Calculated properties

W(Al) in Al3Nb [I4/mmm, tetragonal] (the 2b Al site, D022 structure) was studied in DFT-PBEsol (remark: not checked against measurements; it's magnetic in only some functionals), where its formation energy relative to the most stable W site in the extreme Al-rich limit, where a native defect has zero formation energy equals 4.00 eV, its formation energy relative to the most stable W site in the extreme Nb-rich limit, where a native defect has zero formation energy equals 0.00 eV and its formation energy relative to the most stable W site, at the midpoint of the chemical potential range equals 1.96 eV.